When an O vacancy holding one H in amorphous In-Al oxide (In:Al = 2:1) is calculated with r2SCAN meta-GGA (remark: a learned potential made the glass; not checked against measurements; leaves out levels buried in the valence band; some of its traps are shallow in r2SCAN, and may ionise in a larger cell), the site-to-site standard deviation of the filled Kohn-Sham defect level, q = -1 is 0.36 eV.
We ran r2SCAN meta-GGA on a substitutional H on an O site in amorphous indium niobium oxide (In/Nb = 5/1) (remark: a learned potential made the glass; not checked against measurements; leaves out levels buried in the valence band; some of its traps are shallow in r2SCAN, and may ionise in a larger cell) and found that its site-to-site standard deviation of the filled Kohn-Sham defect level, q = -1 is 0.34 eV.